Computed values

amorphous multicomponent oxide with In, Ga and Zn cations in a mole ratio of 4:2:3, O atom (bonded to 4 In at 2.11 to 2.42 Å), undefected host, quenched structure no. 6 by LAK on r2SCAN geometries (remark: such values missed their lab check; a learned potential made the glass) -> ¹⁷O quadrupole coupling constant (C_Q) -2.54 MHz
amorphous Al₂O₃ surface at a coverage of 7.2 OH per nm², O atom (bonded to H and C, and to Al of the surface) of intact adsorbed MeOH, surface coverage 0.90 nm⁻² by r2SCAN ΔSCF on r2SCAN+rVV10 geometries (remark: not checked against measurements; one small patch, and a learned potential made the glass; the surface is metastable, as it has a lower form) -> O 1s core-level shift relative to O bonded to H and C in gas-phase methanol 0.80 eV, initial-state part of the O 1s shift (relative to O bonded to H and C in gaseous MeOH) 2.18 eV, final-state (screening) part of the O 1s shift (relative to O bonded to H and C in gaseous MeOH) -1.38 eV
gas-phase EI fragmentation SiCl₃I + e⁻ → [SiCl₂I]⁺ + Cl + 2e⁻ by CCSD(T)//ωB97X-D3(BJ) (remark: not checked against measurements) -> Eth (thermochemical, 0 K) 12.10 eV
layered hexagonal (held flat) Al0.67Sc0.33N with Ti on 18.8% of the cation sites and compensating vacancies on 6.25% of the cation sites, stress-free, one quasi-random Al20Sc16Ti9N48 cell by r2SCAN+rVV10 (remark: not checked against measurements) -> unit-cell dimension a 3.470 Å, lattice constant c 4.313 Å
(011̄2) surface of InF₃, reaction In* + 3 F* + 2 H(Me2amd)(g) → In vacancy + InF(Me2amd)2(g) + 2 HF(g) (Me2amd = N,N'-dimethylacetamidinate) at a top In atom (originally bonded to 6 F), cell area 1.17 nm² by rev-vdW-DF2//r2SCAN+rVV10 (remark: r2SCAN+rVV10 missed its lab check on which materials etch) -> overall energy of reaction per atom etched 3.56 eV
NiSi (space group Pnma), free-standing 0.77 nm thick (100) film, 12 atomic layers, both faces Si-terminated and cut 0.87 Å above the next Ni layer, with 5.4 Cl atoms/nm² adsorbed in an ordered layer on the top face, 300 K, current along [001] by r2SCAN (remark: not checked against measurements) -> conductance per unit width in the ballistic limit 3.25 G₀/nm, G_ballistic/A 0.328 ×10¹⁵ S/m², Sharvin conductance per unit area relative to the bulk value 0.653, electrical conductivity normalized to the bulk value for the same constant relaxation time 0.358, G_bal/G_bal,clean along the same crystal direction 0.821
gas-phase reaction Ru(tmm)(CO)2 + Si(OH)(NH2)3 → RuH(OSi(NH2)3)(tmm)(CO)2, second reactant: a molecular model of a silanol on nitride; surface modeled: silicon nitride; tmm: trimethylenemethane by transition-state theory with Eckart tunneling on PBE0-D3(BJ)//ωB97X-D3(BJ) (remark: not checked against measurements; in ωB97M-V at 300 °C it's limited by the product's own Gibbs energy, so only an upper bound; the pair has a much lower bound form, so the molecule may stay on the site instead; the new group bends back onto the metal, which a surface may not allow; a species has a lower, rearranged form; needs a change of spin, so may be far slower; a species is a high-lying triplet, not what would really form) -> log10 of the high-pressure-limit rate constant (cm³ molecule⁻¹ s⁻¹) for the singlet pathway at 100 °C -28.2, log10 of the high-pressure-limit rate constant (cm³ molecule⁻¹ s⁻¹) for the singlet pathway at 200 °C -25.6, log10 of the high-pressure-limit rate constant (cm³ molecule⁻¹ s⁻¹) for the singlet pathway at 300 °C -23.9, log10 of the high-pressure-limit rate constant (cm³ molecule⁻¹ s⁻¹) for the singlet pathway at 400 °C -22.7
B-tantalum pentoxide (space group C2/c), Nb replacing Ta (Nb_Ta) by r2SCAN with HSE06 band edges (remark: a further charge may be stable) -> maximum stable charge state, q_max 0.00 e, lowest stable net charge -1 e
amorphous InGaZnO4 of low density (4.75 g/cm³), In atom (with a share of the trapped electrons; neighbours O at 2.11, 2.11 and 2.17 Å; nearest metal Ga at 2.68 Å; 1.59 Å from the defect) at an O vacancy (charge 0; the missing O was bonded to 1 In and 2 Ga; nearest metals In at 1.6 Å, Ga at 1.6 Å, Ga at 2.5 Å, Ga at 3.3 Å and Ga at 3.6 Å) by r2SCAN (remark: a learned potential made the glass; includes a lasting rearrangement of the glass) -> s-electron gain inside the atomic sphere vs. the same atom with no defect 0.13
zinc oxide (ZnO), vacancy–Si defect pair (v_Zn–Si_Zn), most stable geometry for each charge state by HSE06 (remark: not checked against measurements) -> E_f(strained) − E_f(unstrained) for q = +2 at EF = E_VBM, hydrostatic ΔV/V0 = -1.5% 44 meV, E_f(strained) − E_f(unstrained) for q = +2 at EF = E_VBM, hydrostatic ΔV/V0 = +1.5% -66 meV, change in defect formation energy at -2% biaxial strain in the (001) plane for charge state +2, with the Fermi level at the VBM -18 meV, change in defect formation energy at +2% biaxial strain in the (001) plane for charge state +2, with the Fermi level at the VBM -80 meV, E_form(ε = -1%) − E_form(ε = 0), uniaxial σ ∥ [100], q = +2, EF = EV, lowest-energy orientation 32 meV, E_form(ε = +1%) − E_form(ε = 0), uniaxial σ ∥ [100], q = +2, EF = EV, lowest-energy orientation 18 meV
substitutional ruthenium on an copper site in a-Cu₅₀Zr₅₀, averaged over the different sites by r2SCAN (remark: not checked against measurements; a learned potential made the glass; some hops end in hardly any well; only 2 sites gave a value; sites were chosen for an easy hop of the host's atom) -> activation barrier for a jump into an adjacent vacant Cu site 1.21 eV
gaseous Zr(OiPr)4, name: tetraisopropoxozirconium by ωB97M-V without VV10//ωB97X-D3(BJ) -> dipole moment 0.45 D
aluminum nitride (AlN) (space group P6₃mc), PKA on the Al sublattice, wurtzite, PKA bonded to 4 N, 192-atom supercell at 0 K, launched toward a bonded neighbor about 3° off that bond axis, 3° from the direction to a bonded neighbor, 108° from the c axis, impact parameter 0.1 Å with the N atom 1.9 Å ahead, single trajectory at a PKA energy of 20.6 eV by r2SCAN molecular dynamics -> PKA kinetic energy at t = 35.88 fs 1.92 eV, PKA kinetic energy at t = 54.55 fs 0.96 eV, PKA kinetic energy at t = 82.61 fs 0.02 eV, PKA kinetic energy at t = 122.49 fs 0.25 eV, PKA kinetic energy at t = 182.14 fs 0.08 eV
the bcc Mo(110) / 3 atomic planes of Ta-terminated rock-salt TaN(111) / fcc Cu(111) junction, listed from the bottom up, matched at 10:9:12 surface cells, strained by up to 3.8%, each crystal's close-packed rows turned from the last one's by 0° then 29° by r2SCAN (remark: an idealized interface) -> interlayer spacing between the TaN and the upper Cu 2.21 Å, min. N-Cu interatomic distance, TaN/Cu (top interface) 3.52 Å, min. Ta-Cu interatomic distance, TaN/Cu (top interface) 2.51 Å
HBr-treated TiO₂ anatase (101) (bare before treatment, 2.6 HBr/nm² adsorbed), cell area 1.16 nm² by r2SCAN+rVV10 -> average Bader charge on added H atoms coordinated to 1 O 0.63 e, ⟨d(H–O)⟩ for added H bonded to 1 O 0.968 Å
the aqueous oxidation of the Si-H bond of Si(OH)F2-H by HO2⁻, 3 further explicit waters, etchant at 1 mol/L, multistep oxidation by ωB97M-V/C-PCM//B3LYP-D4 (remark: this method missed its lab check; probably too high, as this functional overestimates saddles with a long O-O bond) -> ΔG(TS2) vs. separated reactants (O–H formation, Si–H and O–O scission, H transfer, 25 °C) 23.7 kJ/mol
free-standing 1T-SnSe₂ monolayer with H at the Se site by rev-vdW-DF2 -> thermodynamically stable charge state with the Fermi level at mid-gap 1 e
gas-phase reaction SiMe3Cl + NH3 → SiMe2Cl(NH2) + CH4 by ωB97M-V//PBE0-D3(BJ) -> ΔH_rxn at 298 K -62.7 kJ/mol, Gibbs energy change on reaction at 298 K and 1 bar -62 kJ/mol, Gibbs energy change on reaction at 500 K and 1 bar -62 kJ/mol, Gibbs energy change on reaction at 700 K and 1 bar -62 kJ/mol
diamond cubic Si (space group Fd-3m), interstitial vanadium (V, which isn't a vacancy), net spin 4 μB at charge +1 and 5 μB at charge 0 by r2SCAN (remark: the spin is unsure; this level is far from its measurements; such energies were too low in their lab check) -> vertical emission energy for radiative capture of an electron by the defect in charge state +1 0.19 eV, vertical optical transition energy for electron ionization at q = 0 0.23 eV, photon energy of vertical emission on hole capture at charge 0, if radiative 0.54 eV, optical ionization energy (vertical) for hole detrapping from charge +1 0.59 eV
bare W(110), Mo(CO)6 adsorbed on a full inhibitor layer of methanethiol (bound by MeSH → CH3S* + ½ H2; 8.1 per nm²), 1.48 nm² cell by r2SCAN+rVV10 -> nearest-neighbour distance from the molecule's O to inhibitor H 2.64 Å, height of the precursor Mo atom above the topmost heavy atom of the undisturbed layer 4.2 Å, net Bader charge of the adsorbed molecule -0.12 e
reaction Rh(acac)* → Rh(CH3C(O)CHC(CH2)O)* + H* on Rh(111), acac: acetylacetonate by r2SCAN+rVV10//rev-vdW-DF2 (remark: this method puts whole depositions too far uphill; the slab's lower magnetic state isn't used) -> ΔrE for separately adsorbed species -0.70 eV
CH₃CH₂CH₃ on the mixed cobalt/silicon-terminated CoSi (100) surface by detailed balance with unit sticking on rev-vdW-DF2 (remark: this method missed its lab check on binding energies) -> lg(k_des/s⁻¹) at T = 200 °C 10.4, lg(k_des/s⁻¹) at T = 300 °C 11.1, lg(k_des/s⁻¹) at T = 400 °C 11.7
epsilon1-Cu3Ge (space group Pmmn), r2SCAN structure, axes a < c < b by HSE06 + Boltzmann transport with a constant mean free path (remark: the same calculation in r2SCAN missed its lab check) -> apparent carrier concentration from the magnitude of the mean Hall coefficient at 295 K 5.72 ×10²² cm⁻³, Hall mobility μH at 295 K per nanometer of mean free path 1.15 cm²/Vs
[TiF₅(OH)]²⁻ + HF ⇌ [TiF₆]²⁻ + H₂O in water by ωB97M-V/SMD//B3LYP-D4 with no outer waters (remark: not checked against measurements, and ωB97M-V/SMD's mean absolute error on binding constants is 8.1 log units) -> common logarithm of the reaction equilibrium constant at 25 °C 11.0, standard molar Gibbs energy of reaction at 25 °C -62.8 kJ/mol
gas-phase dissociation MgMe(NH2) → Mg(NH2) + CH3 by CCSD(T)//ωB97X-D3(BJ) (remark: not checked against measurements) -> bond dissociation energy D_0 2.75 eV
gas-phase dissociative electron attachment e⁻ + n-C4H10 → nBu + H⁻, parent molecule: butane by PBE0-D3(BJ)//ωB97X-D3(BJ) (remark: not checked against measurements) -> Eth (thermochemical, 0 K) 3.55 eV
atomic O adsorbed on amorphous SiO2 with 4.1 Si-CH3 per nm², coverage 0.69 per nm², reacted: CH3O (with CH3 from the surface, on Si) by rev-vdW-DF2//r2SCAN+rVV10 (remark: not checked against measurements; one small patch, and a learned potential made the glass; other products may be lower) -> reactive adsorption energy from the gas (negative if exothermic) -5.60 eV
the (21-33) twin boundary in WC-type WC by r2SCAN (remark: not checked against measurements) -> separation energy per unit area with respect to the crystal's relaxed free surfaces 4.68 J m-2, bulk cleavage energy on the grain boundary planes 8.54 J m-2
amorphous oxide of In and Ga in the atomic ratio 1:5, O atom (bonded to 3 Ga; 1.86 Å from the defect) at an O vacancy holding two H (charge +2; as one H on metal and a hydroxyl; the missing O was bonded to 3 Ga; nearest metals Ga at 2.0 Å, Ga at 2.2 Å, Ga at 2.6 Å, Ga at 3.2 Å and Ga at 3.4 Å) by LAK on r2SCAN geometries (remark: such values missed their lab check; a learned potential made the glass) -> ¹⁷O quadrupole coupling constant (C_Q) 3.50 MHz
atomic H adsorbed on Sc/Si-terminated ScSi(010) (axes c < a < b) by rev-vdW-DF2 -> adsorbate net charge from Bader charge analysis -0.64 e, work function change upon adsorption at one adsorbate per 1.16 nm² 0.17 eV, highest harmonic vibrational frequency of the adsorbate 931 1/cm
cubic indium oxide, Bi replacing In (Bi_In), indium site having 6 oxygen neighbours, mean distance 2.19 Å, excess of spin-up over spin-down worth 0 μB at charge +2 and 1 μB at charge +1, charge +2 relaxed to a metastable form by r2SCAN (remark: from an extrapolated curve; such barriers missed their lab check, and real ones can be far lower) -> ΔEb for electron capture, q = +2 (classical, from potential energy curves along the configuration coordinate) 0.00 eV, electron capture barrier from Marcus theory (initial charge state +2) 0.00 eV
gas-phase dissociative ionization e⁻ + InMe3(NCMe) → InMe2(NCMe) + CH3⁺ + 2 e⁻, NCMe: acetonitrile by B2GP-PLYP-D3(BJ)//ωB97X-D3(BJ) (remark: not checked against measurements) -> Eth (thermochemical, 0 K) 12.53 eV